Calculated properties

DFT-r2SCAN run on amorphous InGaZnO4, Ga atom (bonded to 4 O; 1.62 Å from the defect) at an O vacancy (charge +2; the missing O was bonded to 2 Ga and 1 Zn; nearest metals Ga at 1.6 Å, Zn at 1.9 Å, Zn at 2.5 Å, Ga at 2.8 Å and Zn at 3.1 Å) (remark: not checked against measurements; a learned potential made the glass; includes a lasting rearrangement of the glass; without the cell's charged background, about 0.2 eV higher per unit of positive charge; with the core hole its sign may differ) finished: initial-state contribution to the Ga 1s binding energy shift from the average over Ga atoms in the defect-free film = 0.23 eV, initial-state chemical shift of the Ga 1s XPS binding energy from the same atom's defect-free value = 0.40 eV
r2SCAN+rVV10 run on α-cristobalite SiO2(101) with 4.9 Q3 silanols (single Si-OH) per nm², reaction O-SiH(NMe2)2* + H2O → O-SiH(NMe2)(OH)* + HNMe2 (co-reactant's ligand exchange; following O-H* + SiH(NMe2)3 → O-SiH(NMe2)2* + HNMe2; the grafted Si is bonded to one O of the surface), A = 1.63 nm² per surface cell (remark: this method missed its lab check on barriers; a higher saddle may lie on the way; other bonds change too; the by-product is still bonded) finished: activation energy of the reverse reaction starting from the adsorbed products = 0.48 eV